First-principles data

According to DFT-r2SCAN, orthorhombic Cu5 Pt1 Zn6 (space group Cmmm) has a mean Bader charge (Pt) of -1.01 e, a mean Bader charge (Cu) of -0.11 e and a mean Bader charge (Zn) of 0.26 e.

At the DFT-r2SCAN level, orthorhombic Rh1 Y3 (space group Cmcm) shows a mean Bader charge (Y) of 0.94 e and a mean Bader charge (Rh) of -2.82 e.

At the DFT-r2SCAN level, Ti2Nb6Pt (space group C2/m) shows a mean Bader charge (Ti) of 1.01 e, a mean Bader charge (Nb) of 0.01 e and a mean Bader charge (Pt) of -2.06 e.

At the DFT-r2SCAN level, MnAuSb (space group F-43m) shows a mean Bader charge (Mn) of 0.99 e, a mean Bader charge (Au) of -1.05 e and a mean Bader charge (Sb) of 0.06 e.